Computed values

HSE gives EuF3 in Pnma a highest spin magnetic moment among all atomic sites of 5.948 Bohr magnetons. r²SCAN predicts that a neutral vacancy on the Ga sublattice (V_Ga) (site 3 of 4) in In3Ga4AsSb6 in #8 (42-site supercell) has a highest spin magnetic moment among all atomic sites of 0.136 Bohr magnetons. GGA-PBEsol predicts that H4CrO2Cl2 in #12 (remark: not the ground state) has a highest spin magnetic moment among all atomic sites of 3.187 Bohr magnetons. r²SCAN predicts that ilmenite NiTiO3 in R-3 (remark: not the ground state) has a highest spin magnetic moment among all atomic sites of 1.656 Bohr magnetons. When NiTiO3 (R-3) is measured, the ordered moment is 2.25 μB (ilmenite, for Ni). r²SCAN+rVV10 gives CuMnBiSe3 in P21/m (remark: not the ground state) a highest spin magnetic moment among all atomic sites of 4.468 Bohr magnetons. GGA-PBEsol predicts that Ca2MnSbO6 in #11 (remark: not the ground state) has a highest spin magnetic moment among all atomic sites of 3.310 Bohr magnetons. r²SCAN predicts that the (11-20) surface plane of CdCo2F6 in #162 (10.3 Å thick film) has a highest spin magnetic moment among all atomic sites of 2.687 Bohr magnetons. HSE12 predicts that the (001) surface plane of LaFeF6 in #225 (4.3 Å thick film) has a highest spin magnetic moment among all atomic sites of 4.373 Bohr magnetons. r²SCAN predicts that VH4O2Cl2 in #12 (remark: not the ground state) has a highest spin magnetic moment among all atomic sites of 2.567 Bohr magnetons. HISS predicts that the (110) surface plane of Rb2RhCo2S4 in #69 (7.4 Å thick film) has a highest spin magnetic moment among all atomic sites of 1.954 Bohr magnetons. PBEsol+U gives the (001) surface plane of LaCrF6 in #225 (12.6 Å thick film) a highest spin magnetic moment among all atomic sites of 2.807 Bohr magnetons. HSE gives a neutral Mn-on-Zn antisite in Mn2ZnC in P63/mmc (32-atom cell) (remark: doubtful: the result may have an error that comes from the set-up or the analysis) a highest spin magnetic moment among all atomic sites of 4.121 Bohr magnetons. r²SCAN gives the (100) surface plane of perovskite GdTiO3 (5.6 Å thick film) a highest spin magnetic moment among all atomic sites of 6.817 Bohr magnetons. r²SCAN gives Cs2KMoBr3Cl3 in #42 a highest spin magnetic moment among all atomic sites of 2.506 Bohr magnetons. r²SCAN+rVV10 predicts that CrVMoO7 in #2 has a highest spin magnetic moment among all atomic sites of 2.469 Bohr magnetons. HSE gives LuVO3 in #62 a highest spin magnetic moment among all atomic sites of 1.632 Bohr magnetons. Experimentally, LuVO3 (Pnma) has an ordered moment of 1.18 μB (distorted perovskite, for V, 4.2 K, neutron diffraction). r²SCAN gives the (001) surface plane of Sr2CuP2O8 in #12 (6.3 Å thick film) (remark: not the ground state) a highest spin magnetic moment among all atomic sites of 0.692 Bohr magnetons. BEEF-vdW predicts that Ta2VO6 in #8 has a highest spin magnetic moment among all atomic sites of 2.345 Bohr magnetons. GGA-PBEsol predicts that the (11-20) surface plane of CsEuS2 in #166 (4.1 Å thick film) has a highest spin magnetic moment among all atomic sites of 6.242 Bohr magnetons. HSE predicts that the (010) surface plane of Mn2HfWO8 in #65 (7.0 Å thick film) (remark: not the ground state) has a highest spin magnetic moment among all atomic sites of 3.505 Bohr magnetons. HISS predicts that the (100) surface plane of FeSb2O6 in #136 (9.4 Å thick film) (remark: doubtful: the result may have an error that comes from the set-up or the analysis) has a highest spin magnetic moment among all atomic sites of 4.079 Bohr magnetons. r²SCAN predicts that P substituting for O (site 2 of 5) in Li4MoO5 in P-1 (1 in 20) (remark: doubtful: differences from other cells or methods may come from unequal k-meshes, smearings or other settings) has a highest spin magnetic moment among all atomic sites of 0.440 Bohr magnetons. HSE12 gives the (100) surface plane of Sr2Cu2CoO2S2 in #139 (7.6 Å thick film) a highest spin magnetic moment among all atomic sites of 2.581 Bohr magnetons. HSE predicts that a (110)-cut slab of Ti2CO (thickness ~8 Å, Mn replacing the outermost Ti atoms) (remark: doubtful: the result may owe much to the strain of another method's geometry) has a highest spin magnetic moment among all atomic sites of 3.274 Bohr magnetons. HSEsol gives a (110)-cut slab of GdCrO4 (ca. 10 Å thick) a highest spin magnetic moment among all atomic sites of 6.864 Bohr magnetons. rVV10 gives CuI2O6 in #11 a highest spin magnetic moment among all atomic sites of 0.619 Bohr magnetons. GGA-PBEsol gives the (11-20) surface plane of Na2TaVSe4 in #187 (3.5 Å thick film) a highest spin magnetic moment among all atomic sites of 1.869 Bohr magnetons. rMS-RPBEl predicts that Mg8Al4Ta4SeN15 in #1 has a highest spin magnetic moment among all atomic sites of 0.464 Bohr magnetons. PBEsol+SOC predicts that Bi2InFeO6 in #146 has a highest spin magnetic moment among all atomic sites of 3.920 Bohr magnetons and a largest absolute orbital contribution to an atom's magnetic moment of 0.019 Bohr magnetons. PBEsol+SOC gives the (001) surface plane of UPO4Cl in #63 (7.0 Å thick film) (remark: doubtful: differences from other cells or methods may come from unequal k-meshes, smearings or other settings) a highest spin magnetic moment among all atomic sites of 1.564 Bohr magnetons and a largest absolute orbital contribution to an atom's magnetic moment of 2.532 Bohr magnetons. r²SCAN predicts that the (10-10) surface plane of Mg2MnPd3 in #164 (3.8 Å thick film) (remark: not the ground state; doubtful: the result may have an error that comes from the set-up or the analysis) has a highest spin magnetic moment among all atomic sites of 4.398 Bohr magnetons. r²SCAN gives the (110) surface plane of CrCoB in #69 (3.5 Å thick film) (remark: doubtful: differences from other cells or methods may come from unequal k-meshes, smearings or other settings) a highest spin magnetic moment among all atomic sites of 2.966 Bohr magnetons.